Calculated properties

formula, theory, migration barrier [eV]
"H diffusion hop along the P_O–Si⁴⁺–O path in a-SiO2 (model E, around site 31, ∠Si–O–Si = 120° and 120°)", "r2SCAN (VASP, relaxed, arrangements: 3, test path: True)", 2.38
"single Se atom moving along the O–Si⁴⁺–O linkage around site 21 (θ(Si–O–Si) = 150°, 141°) at the model B Si(001)–SiO2 interface", "HSE06 (VASP, on relaxed structures, cutoff ev: 600, fock grid: Normal, spin orbit: False)", 0.42
hop of sulfur along the 148° Si(II)–O–Si(III) linkage (site 30) in Si(110)/SiO2 interface model C, "r2SCAN (VASP, relaxed, arrangements: 3, test path: True)", 0.35
"As migration along Si²⁺-O-Si⁴⁺ at the Si(110)/SiO2 interface (model A, across site 32, Si-O-Si angle 157°)", "HSE06 (VASP, on relaxed structures, arrangements: 3, test path: True)", 1.41
"N hopping along Si⁰-Si²⁺-O at a Si(111)/SiO2 interface, model B (entry 20: Si-Si 2.34 Å, Si-O-Si 134°)", "HSE06 (VASP, on a learned potential's structure)", 4.24
"Ge hopping along Si¹⁺-O-C(for Si²⁺) at a Si(110)/SiO2 interface, model A (across 10: Si-O-Si 139°) at +4.2% strain", "HSE06 (CP2K, on relaxed structures)", 1.63
"copper defect of charge +1 moving along an O-Si⁴⁺-O linkage in amorphous SiO2 (structure B, around site 70, Si-O-Si bridging angles 132° and 141°)", "HSE06 (VASP, on relaxed structures, arrangements: 3, cutoff ev: 520, force limit: 0.025, mesh: 1, relaxer: hse06, test path: True)", 3.03
P hopping along Si²⁺-NH(for O)-Si⁴⁺ at a rough Si(001)/SiO2 interface (across 6: Si-O-Si 132°) at +1.0% strain, "r2SCAN (CP2K, on a learned potential's structure)", 1.43
Si jump around site 12 (Si-O-Si bond angles of 133° and 130°) along O-Si⁴⁺-O in Si(111)/SiO2 interface model A, "r2SCAN (VASP, relaxed, arrangements: 3, mesh: 3, test path: True)", 0
"a-SiO2 model C O diffusion step at site 60 (path O-Si⁴⁺-O, Si-O-Si 131°/129°)", "HSE06 (CP2K, on a learned potential's structure)", 2.77
"oxygen diffusion step around site 1 (Si–O–Si = 117° and 130°) of amorphous SiO2 network model B at a strain of -2.1%, following NH–Ge–CH2 with NH and CH2 on O sites and Ge substituted for Si(IV)", "HSE06 (CP2K, on relaxed structures, auxiliary basis: admm-tz2p)", 2.81
"Ge hopping along Si¹⁺-Si²⁺-O at a Si(110)/SiO2 interface, model C (entry 38: Si-Si 2.36 Å, Si-O-Si 139°)", "r2SCAN (VASP, relaxed, arrangements: 3, force limit: 0.02, mesh: 3)", 0.39
"O hopping along O-Sn(for Si⁴⁺)-O in amorphous SiO2, model A (around 49: Si-O-Si 131° and 146°) at -2.2% strain", "r2SCAN (VASP, on a learned potential's structure, spin orbit: False)", 0.94
"Si hopping along Al(for Si⁰)-Si³⁺-O at a Si(110)/SiO2 interface, model E (entry 2: Si-Si 2.30 Å, Si-O-Si 121°)", "r2SCAN (VASP, on a learned potential's structure, mesh: 2)", 0.28
oxygen diffusion along O–V(replacing Si⁴⁺)–CH2(replacing O) around site 63 in a-SiO2 with an O vacancy (Si–O–Si bond angles of 127° and 147°), "r2SCAN (VASP, relaxed, force limit: 0.015, mesh: 1)", 0.0900
"Si⁰ → Si²⁺ → O hop of Sb in Si(110)/SiO2 interface model C (entry 46, d_Si-Si = 2.36 Å, θ_Si-O-Si = 141°)", "HSE06 (VASP, on a learned potential's structure, mesh: 2)", 0.56
"B hopping along Si²⁺-O-Si⁴⁺ at a Si(001)/SiO2 interface, model B (across 29: Si-O-Si 160°)", "r2SCAN (VASP, relaxed, arrangements: 3, mesh: 4, test path: True)", 0
"O hopping along O-Ge(for Si⁴⁺)-O in amorphous SiO2, model E (around 14: Si-O-Si 117° and 120°) at -5.0% strain", "r2SCAN (VASP, on a learned potential's structure, spin orbit: False)", 0.94